ZrSiO$_4$ (I4$_1$/amd, no. 141), substitutional yttrium on the zirconium site, total spin moment of 1 μB in the 0 charge state and 0 μB in the -1 charge state by HISS → mass-weighted displacement ΔQ between the charge states (0/-1) 3.04 amu^½ Å, largest displacement of an atom between the charge states (0/-1) 0.35 Å
a-Ta$_2$O$_5$ with OH coverage of 4.7 nm⁻², Ti atom (in C4H13N2OTi; bonded to O and 2 N, and to 2 O of the surface) of the adsorbed product of the step O-Ti(NMe2)3* + H2O → O-Ti(NMe2)2(OH)* + HNMe2 (earlier: Ti(NMe2)4 binds at O-H and loses NMe2 as HNMe2), surface coverage 0.79 nm⁻² by r2SCAN ΔSCF on r2SCAN+rVV10 geometries (remark: its lab check passed, but had no case like this; one small patch, and a learned potential made the glass; the surface is metastable, as it has a lower form; its calibration, in a metal, may not carry over; the product may have lower forms; less sure for a transition metal in a compound) → core-level Ti 2p3/2 binding energy (from the vacuum level of the adsorbate-free surface, calibrated to one measured line) 461.58 eV
TaSi2 (P6222), K on Ta's site by PBEsol on r2SCAN geometries (remark: not checked against measurements) → solution energy (against bulk K and bulk Ta) 6.59 eV
aminated m-HfO$_2$(001) with 3.8 bridging NH$_2$/nm² and 3.8 bridging OH/nm², O atom (bonded to 2 O) of intact adsorbed O3, surface coverage 0.95 nm⁻² by PBEsol ΔSCF on r2SCAN+rVV10 geometries (remark: its lab check passed, but had no case like this; the surface is metastable, as it has a lower form; at best metastable, as a reacted form is lower; a bond of the surface opens; less sure, as electrons probably drifted into a level that the hole pulls down) → core-level O 1s binding energy (from the vacuum level of the adsorbate-free surface, calibrated to one measured line) 538.75 eV, core-level O 1s binding-energy shift (relative to the substrate's own line) 3.94 eV
diffusion of the pair of substitutional Mg and a vacancy on Al sites along the Σ5 (310)[001] symmetric tilt grain boundary in CsCl-type IrAl by r2SCAN (remark: not checked against measurements) → segregation energy from the same defect in bulk IrAl (negative if bound) 0.11 eV
Zr(NMe2)4 adsorbed on Ge(100)-(2×1), with one OH and one H on each dimer, and every OH on the same side of the row, coverage 0.78 per nm², reacted: ZrC8H25N4 (with H from the surface, on O) by rev-vdW-DF2//r2SCAN+rVV10 (remark: not checked against measurements; other products may be lower) → reactive adsorption energy from the gas (negative if exothermic) -2.42 eV
initially bare GaN(10-10), after replacing 6.1 N per nm² by 3 F each, removal of one surface atom as GaF3(g), 0.99 nm² surface cell by r2SCAN+rVV10 (remark: not checked against measurements; a rebuilt layer, which a real surface needn't reach; an upper bound) → removal energy (at the easiest site found, with any ligands taken from the surface) 2.49 eV
adsorbed Cl atom on CoAl(110) with mixed Al–Co termination, 1.5 × 10¹⁴ Cl atoms/cm², lowest-energy position by rev-vdW-DF2 → largest displacement of a host atom 0.13 Å, strain energy of the host lattice 0.14 eV
β-Ga2O3 (C2/m), C on O's site next to Ti on Ga's site, charge 0, spin 1/2, on the Ga site with 6 O at a mean 2.00 Å and the O site with 3 Ga at a mean 1.87 Å, about Cs symmetry, nucleus: O with 3 Ga at 1.87 to 2.08 Å and 1 Ti at 2.14 Å, 2.86 Å from the atom with the most spin, mean of 2 alike by DD-PBE0 on HSE06 geometries (remark: this charge is never the stable one) → isotropic ¹⁷O hyperfine coupling a -3.98 MHz, axial ¹⁷O hyperfine coupling b (A∥ = a + 2b) -1.84 MHz, quadrupole coupling eQVzz/h of ¹⁷O -2.56 MHz, net spin on the atom (in its Voronoi cell) 0.010 electrons
the aqueous oxidation of the Ge-Ge bond of Ge(OH)3-GeH3 (a cluster model of germanium) by H2O2 with HF, 3 further explicit waters, etchant at 1 mol/L, its parts already together, multistep oxidation by ωB97M-V/SMD//B3LYP-D4 (remark: this method missed its lab check) → electronic energy of the reactant complex relative to the separated reactants -41.7 kJ/mol, electronic energy of the first transition state relative to the separated reactants (Ge-O forms, Ge-Ge breaks and 2 H transfers) 27.8 kJ/mol, electronic energy of the intermediate relative to the separated reactants (with the bond broken and nothing in its place) -7.7 kJ/mol, electronic energy of the second transition state relative to the separated reactants (Ge-O forms, O-O breaks and 3 H transfers) 73.4 kJ/mol, electronic energy of the product complex relative to the separated reactants -415.4 kJ/mol
amorphous indium zinc oxide with an atomic In:Zn ratio of 1:5, Zn atom (bonded to 4 O at 1.91 to 2.04 Å) (the higher in coupling of 2 such), sample 3, generated by quenching, no defect introduced by r2SCAN (remark: such values missed their lab check; a learned potential made the glass) → quadrupole coupling C_Q of ⁶⁷Zn 23.5 MHz, field-gradient asymmetry η 0.49
Te-doped GaP (F-43m, 7.7×10²⁰ cm⁻³, 3.12% of P sites substituted), periodic charge-neutral doping, pristine r2SCAN lattice constants by r2SCAN (remark: not checked against measurements; rough, as the carriers share unlike valleys) → mean linear lattice strain if the cell were freed 0.361 %, linear lattice strain per dopant density 4.67 Å³, calculated change in the band gap from the dopants' lattice strain alone 0.018 eV
amorphous In-Ga-Zn oxide (In:Ga:Zn = 5:1:3), O atom (bonded to 3 In and 1 Zn at 1.94 to 2.28 Å), defect-free, quenched sample 6 by HSE06 on r2SCAN geometries (remark: such values missed their lab check; a learned potential made the glass) → quadrupole coupling C_Q of ¹⁷O -1.77 MHz
α-cristobalite SiO2(101) with 4.9 single silanols per nm², surface O atom (bonded to H and Si, and to In of the adsorbate; donating an H bond to O; 0.1 Å below the adsorbate-free surface's top heavy atom) beside intact adsorbed InBr3, coverage 0.61 per nm² by r2SCAN ΔSCF on r2SCAN+rVV10 geometries (remark: its lab check passed, but had no case like this) → core-level O 1s binding energy (from the vacuum level of the adsorbate-free surface, calibrated to one measured line) 539.29 eV, core-level O 1s binding-energy shift (relative to the substrate's own line) 1.31 eV, initial-state part of the O 1s shift (relative to the substrate's own line) 1.36 eV, final-state (screening) part of the O 1s shift (relative to the substrate's own line) -0.05 eV
reaction LaCl$_2$(NiPr$_2$)⁺(g) → LaCl$_2$⁺(g) + NiPr$_2$(g) by ωB97M-V//ωB97X-D3(BJ) (remark: not checked against measurements) → dissociation energy at 0 K 2.45 eV
cubic GaAs, interstitial ruthenium, total spin moment of 1 μB in the +1 charge state and 2 μB in the 0 charge state by DD-r2SCAN → mass-weighted displacement ΔQ between the charge states (+1/0) 2.91 amu^½ Å, largest displacement of an atom between the charge states (+1/0) 0.09 Å
near-interfacial H_i defect in an a-La$_2$O$_3$/a-SiO$_2$ stack, within amorphous SiO$_2$, 3.5 Å off interface 2, attached to 1 O in charge state q = +1, to 1 Si in charge state q = -1 by TASK (remark: one site in one model; shallow levels aren't counted; includes a wider rearrangement of the stack; its depth differs with its charge) → stable charge with the Fermi level at the VBM of amorphous La2O3 1 e, stable charge with the Fermi level at the CBM of amorphous La2O3 -1 e
magnesium substituted for silicon at the coincidence interface between silicon-terminated CoSi$_2$(111) and beta-Si$_3$N$_4$(0001), solute replacing Si, d = 2.3 Å from the interface plane, solute density 1/0.49 nm⁻², coincidence cell 4:1, twist 0°, ε(Si$_3$N$_4$) = -1.2%, -1.2% by r2SCAN (remark: not checked against measurements; an idealized interface, with no sites tried inside the Si3N4; depends on the coverage, as the cell is narrow) → segregation energy from a substitutional site in bulk CoSi2 (negative if bound) -0.26 eV
In-site-doped In$_2$O$_3$ (Ia-3) with [Ge]/([Ge] + [In]) = 1.56% (4.8×10²⁰ cm⁻³), ordered array of neutral impurities, 6 nearest-neighbor O, pure host's r2SCAN lattice, local symmetry -3, spin-orbit coupling neglected by LAK on r2SCAN geometries (remark: not checked against measurements) → calculated band gap of the undoped host 1.917 eV
reaction Ru(MeCp)2* + H* → Ru(MeCp)* + MeCpH* on Ru(0001) precovered with 10.1 H per nm², 1.59 nm² cell, MeCpH: 1-methylcyclopentadiene by r2SCAN+rVV10//rev-vdW-DF2 (remark: the same calculation in rev-vdW-DF2 missed its lab check on clean surfaces' barriers; the search may have missed a lower arrangement of the layer; the path may rise further; only an estimate, as no saddle converged) → activation barrier from the separately adsorbed reactants 1.19 eV
Mo$_2$C (Pbcn, no. 60), ζ-Fe$_2$N type, a < c < b, tensile σ along [001] only, all other stress components zero by RPBE (remark: the same calculation in r2SCAN missed its lab check; in r2SCAN an instability sets in before the peak) → ideal tensile strength (first peak of the true stress) 34.9 GPa
amorphous In-Ga-Zn oxide (In:Ga:Zn = 1:4:1), O atom (bonded to 3 Ga; 2.51 Å from the defect) at an O vacancy holding two H (charge 0; as two H on metals; the missing O was bonded to 1 In, 1 Ga and 1 Zn; nearest metals Zn at 2.1 Å, Ga at 2.2 Å, In at 2.6 Å, Ga at 2.8 Å and Zn at 3.1 Å) by r2SCAN (remark: not checked against measurements; a learned potential made the glass; with the core hole its sign may differ) → initial-state O 1s binding-energy shift (relative to its element's mean in the defect-free film) 0.01 eV, initial-state O 1s binding-energy shift (relative to the same atom without the defect) 0.04 eV
the gas-phase ion-pair formation e⁻ + Y(NMe2)3 → Y(NMe2)2⁺ + NMe2⁻ + e⁻ by ωB97M-V//ωB97X-D3(BJ) (remark: not checked against measurements) → thermochemical threshold energy at 0 K 8.22 eV
gaseous GeMe2, name: dimethylgermanium by G0W0@ωB97X-D3(BJ)//ωB97X-D3(BJ) (remark: a structure keeps a stray imaginary mode) → binding energy of occupied level 1 (counted from the highest, with levels of like energy grouped) 8.4 eV, binding energy of occupied level 2 (counted from the highest, with levels of like energy grouped) 10.4 eV, binding energy of occupied level 3 (counted from the highest, with levels of like energy grouped) 13.8 eV, binding energy of occupied level 4 (counted from the highest, with levels of like energy grouped) 14.4 eV, binding energy of occupied level 5 (counted from the highest, with levels of like energy grouped) 15.7 eV